Simulation summary

r2SCAN gives Cs2PbO3 (space group Cmcm) a density of 6.37 g/cm3, an E_hull (compound itself excluded from the hull) of -59 meV atom⁻¹ and an energy of cohesion of 3.47 eV/atom.

r2SCAN predicts that HfIr2B2C (space group I4/mmm, No. 139) has a calculated bandgap energy of 0.00 eV.

r2SCAN predicts that BiMg2O2(PO4) (space group Pnma, No. 62) has an enthalpy of formation of -2.50 eV/atom.

a learned potential, at 300 K with vibrations, on a structure that the potential relaxed and DFT didn't predicts that K3ScB2O6 (space group Pnnm, No. 58) has a finite-temperature volume V at room temperature (MLIP, vibrations included) of 13.44 Å³/atom.